Simulation summary

Calculations on trigonal Mg₄STe₃ in P3m1 with GGA-PBEsol yield a lowest optical phonon frequency at Γ (imaginary shown as negative) of 28.54 cm^-1, a mean high-frequency relative permittivity of 5.369 and a polarization-averaged long-wavelength refractive index of 2.317.
Calculations on tetragonal BaMnGe (barium manganese germanide) in P4/nmm with r²SCAN (remark: doubtful: this method may have relaxed the cell to another structure than the given one) yield a lowest optical phonon frequency at Γ (imaginary shown as negative) of 61.51 cm^-1.